First-principles data

HInO₂ in Pmn2₁, (100) surface plane, film 11.7 angstroms in thickness
functional: HSE06@PBE
E_vac − E_VBM: 7.68 eV

HfSiO4 in Cmmm, (010) surface, 13.0 Å film
functional: HSE06@PBE
E_vac − E_VBM: 8.54 eV